formula; symmetry; case; functional; remark; result
D023 Pd3In; -; -0.5% biaxial strain in the (001) plane; PBEsol; -; volume 16 Å³/atom
Fe3Ge; Fm-3m; spins ferromagnetic; LDA; doubtful: it includes the strain energy of another functional's geometry; formation energy -0.1 eV/atom
SrSnTeO6; P312; -; PBE0; -; volume 15 Å³/atom
Ir3Pd; Pmmn; -; PBEsol; -; volume 14 Å³/atom